amorphous In-Ga-Zn oxide (In:Ga:Zn = 5:1:6), Zn atom (bonded to 4 O; 2.24 Å from the defect) at an O vacancy (charge +2; the missing O was bonded to 1 In and 3 Zn; nearest metals Zn at 2.2 Å, In at 2.3 Å, Zn at 2.3 Å, Zn at 2.9 Å and Zn at 3.7 Å) / HSE06 on r²SCAN geometries (remark: such values missed their lab check; a learned potential made the glass; includes a lasting rearrangement of the glass) / quadrupole coupling C_Q of ⁶⁷Zn: -8.3 MHz
monoclinic hafnium(IV) oxide (No. 14), H_i–S_O complex, O site with Hf coordination number 3 and average bond distance 2.08 Å, supercell moment 1 μB for charge +2, 0 μB for charge +1 / DD-r²SCAN (remark: it has rearranged away from the named sites; one charge is never the lowest (negative U)) / transition level above valence band (+2/+1): 1.78 eV / transition level below conduction band (+2/+1): 4.80 eV
non-crystalline In–Ga–Zn oxide with [In]:[Ga]:[Zn] = 1:4:1, O atom (bonded to 1 In, 1 Ga and 1 Zn; 2.01 Å from the defect) at interstitial H (charge -1; as a hydroxyl; nearest metals Ga at 2.5 Å, In at 2.7 Å, In at 2.8 Å, In at 3.2 Å and Ga at 3.2 Å) / r2SCAN (remark: not checked against measurements; a learned potential made the glass; metals trap two of the electrons, and in HSE06 such forms are almost never as stable as charge +1; without the cell's charged background, about 0.2 eV higher per unit of positive charge; with the core hole its sign may differ) / initial-state O 1s binding-energy shift (relative to its element's mean in the defect-free film): -0.03 eV / initial-state O 1s binding-energy shift (relative to the same atom without the defect): 0.13 eV
(0001) surface of ruthenium, initially bare, with 1.3 bromine atoms added per square nanometer, recoil ejection of Br from the surface, PKA: outermost Br with 3 Br–Ru bonds to the surface, direction: outward normal, cell: 0.76 nm², temperature: 0 K / PBEsol on r²SCAN geometries (remark: the same calculation in r2SCAN missed its lab check on differences between elements' cohesive energies) / frozen-atom removal energy (to take neutral Br far away with every atom frozen): 4.04 eV
Ge(100)-(2×1), with one H on each dimer atom, etch step (*Ge)2(*GeH)Ge(OCH3) + HCl(g) → (*Ge)2GeCl(OCH3) + *GeH2 (HCl breaking the Ge-Ge dimer bond), 1.28 nm² cell / rev-vdW-DF2//r²SCAN+rVV10 (remark: not checked against measurements; a proton is already shared or passed in the adsorbed state) / adsorption energy before reaction (negative if bound): -0.53 eV
S at the coincidence interface of Mo(110) with Ta-terminated WC-type TaN(0001), most stable site, one solute atom per 1.05 nm², matched at 15:14 surface cells, rotated by 0.4°, TaN strained by 1.4% and -0.7% / r2SCAN (remark: an idealized interface, with no sites tried inside the TaN) / shortest S-Mo distance from the solute: 2.47 Å / shortest S-Ta distance from the solute: 2.56 Å / Bader charge of the S solute: -1.21 e / Voronoi volume of the S solute: 15.9 Å³
F_O in low-density a-InGaZnO4 (5.24 g/cm³), at the oxygen site bound to zinc at 1.86 and 1.89 Å and to indium at 2.05 Å before defect formation / HSE06 (relaxed in HSE06) (remark: a learned potential made the glass; not checked against measurements; one site in one model) / Fermi level, counted upwards from the conduction band minimum, at which the ion takes two electrons and parts into a neutral O vacancy and a distant ion (charge +1): 0.25 eV
gas-phase electron-impact dissociative ionization WCl5(SH) + e⁻ → WCl4(SH)⁺ (rearranged) + Cl + 2e⁻ / CCSD(T)//ωB97X-D3(BJ) (remark: not checked against measurements; some of this molecule's thresholds have a large triples correction) / thermochemical threshold energy at 0 K: 9.73 eV